crystal, space group, functional, m_e* [m_0]
LiBiO₂, "I4₁/amd, tetragonal", PBEsol, 0.15